When a neutral C interstitial in Zr3AlC in Cmcm (supercell size: 30 atoms) is calculated with hybrid DFT (HSE06), the electronic DOS in a window of about ±0.4 eV centered on the Fermi energy is 0.444 states/eV per atom.

When Ca2MgPt4Si3 in P-4m2 is calculated with DFT (r2SCAN), the electronic DOS in a window of about ±0.4 eV centered on the Fermi energy is 0.485 states/eV per atom.

We ran HISS on a neutral vacancy on the Zr sublattice (site 3 of 3) in Zr3MoSi2 in Pmc21 (supercell size: 24 atoms) and found that its electronic DOS in a window of about ±0.4 eV centered on the Fermi energy is 0.553 states/eV per atom.

We ran hybrid DFT (HSE06) on ScCuAgAl3 in P63/mmc and found that its electronic DOS in a window of about ±0.4 eV centered on the Fermi energy is 0.209 states/eV per atom.

When InBiO2 in R-3m is calculated with optB88-vdW, the electronic DOS in a window of about ±0.4 eV centered on the Fermi energy is 0.139 states/eV per atom.

We ran AM05 on Ni2H in P-3m1 and found that its electronic DOS in a window of about ±0.4 eV centered on the Fermi energy is 1.526 states/eV per atom, its spin polarization P close to the Fermi level is -8.12 % and its largest atomic spin magnetic moment is 0.077 Bohr magnetons.

We ran DFT (r2SCAN) on a neutral Pd vacancy (site 2 of 5) in YTi3Pd12 in P4/mmm (32-atom cell) and found that its electronic DOS in a window of about ±0.4 eV centered on the Fermi energy is 0.232 states/eV per atom.

We ran DFT (r2SCAN) on a neutral vacancy on the Ru sublattice in WRu2Al in Fm-3m (supercell size: 32 atoms) and found that its electronic DOS in a window of about ±0.4 eV centered on the Fermi energy is 0.883 states/eV per atom.

We ran rev-vdW-DF2 on a neutral H interstitial in Ti3Zn2N in P4132 (24-atom cell) and found that its electronic DOS in a window of about ±0.4 eV centered on the Fermi energy is 0.848 states/eV per atom.

When a neutral vacancy on the Ni sublattice (site 1 of 4) in Hf2Ni9Sn in P4/mmm (supercell size: 48 atoms) is calculated with r2SCAN+rVV10, the electronic DOS in a window of about ±0.4 eV centered on the Fermi energy is 0.363 states/eV per atom.

We ran DFT (r2SCAN) on PdNi5 in P-62m and found that its electronic DOS in a window of about ±0.4 eV centered on the Fermi energy is 1.327 states/eV per atom, its spin polarization P close to the Fermi level is -78.88 % and its largest atomic spin magnetic moment is 0.802 Bohr magnetons.

When a neutral vacancy on the Rh sublattice (12-fold site) in SrRh6GeAs3 in P-6m2 (supercell size: 33 atoms) is calculated with DFT (r2SCAN), the electronic DOS in a window of about ±0.4 eV centered on the Fermi energy is 0.451 states/eV per atom.